Calculations on the complex formed by O replacing As and Si replacing As (O_As–Si_As) in GaAs (q = 0, point group Cs) with RPBE at r²SCAN's lattice yield a mean distance from O to 3 Ga neighbours (for the defect's O, 64-site cell, one k-point) of 2.045 Å and a mean distance from Si to 4 Ga neighbours (for the defect's Si, 64-site cell, one k-point) of 2.367 Å.
Calculations on O on Sb's site in zinc-blende GaSb (F-43m) (charge +1, C3v symmetry) with HSE06 at r²SCAN's lattice yield a mean distance from O to 3 Ga neighbours (for the defect's O, 64-site cell, one k-point) of 2.025 Å.